We ran DFT (PBEsol) on HfTi5CuTe2 (Amm2) and found that its mean atomic volume is 17.7 A^3/atom. When CuGa<sub>3</sub>P<sub>2</sub>Te<sub>2</sub> (P-4m2) is calculated with r2SCAN meta-GGA, the mean atomic volume is 23.6 A^3/atom. When MoCr<sub>8</sub> (I4/mmm) is calculated with DFT (PBEsol), the mean atomic volume is 11.7 A^3/atom. When AgAuCu<sub>4</sub>Ga<sub>2</sub>Te<sub>8</sub> (Imm2) is calculated with HSE06 hybrid DFT, the mean atomic volume is 27.6 A^3/atom. We ran HSE06 hybrid DFT on Rb2AgPS4 (P-1) and found that its mean atomic volume is 28.5 A^3/atom. When V<sub>2</sub>SeS<sub>3</sub>N<sub>6</sub>Cl<sub>4</sub> (P1) is calculated with r2SCAN+D3(BJ), the mean atomic volume is 18.4 A^3/atom. We ran SevenNet-l3i5 (machine-learned potential) on BaNb<sub>4</sub>O<sub>6</sub> (P4/mmm) and found that its mean atomic volume is 13.6 A^3/atom. When CaSn<sub>4</sub>O<sub>9</sub> (C2) is calculated with r2SCAN meta-GGA, the mean atomic volume is 15.0 A^3/atom. We ran SevenNet-0 (machine-learned potential) on La3Al4Sn2 (C2/m) and found that its mean atomic volume is 26.4 A^3/atom. We ran MACE-MPA-0 (machine-learned potential) on Cd<sub>2</sub>Cu<sub>3</sub>Si (P6<sub>3</sub>/mmc) and found that its mean atomic volume is 15.0 A^3/atom. We ran HSE06 hybrid DFT on Ta2RuNi5 (Cmmm) and found that its mean atomic volume is 12.4 A^3/atom. We ran DFT (PBEsol) on ZrTaW<sub>2</sub>C<sub>4</sub> (P2<sub>1</sub>/m) and found that its mean atomic volume is 11.0 A^3/atom. We ran HSE06 hybrid DFT on Sr2CdTeO6 (C2/m) and found that its mean atomic volume is 13.7 A^3/atom. When Nb<sub>2</sub>Ru<sub>2</sub>CN (Imma) is calculated with DFT (PBEsol), the mean atomic volume is 11.9 A^3/atom. When Y<sub>2</sub>Sb<sub>4</sub>O<sub>8</sub>BrCl (I4/mmm) is calculated with r2SCAN meta-GGA, the mean atomic volume is 15.9 A^3/atom. When SrZn<sub>3</sub> (Pmmn) is calculated with r2SCAN meta-GGA, the mean atomic volume is 22.3 A^3/atom.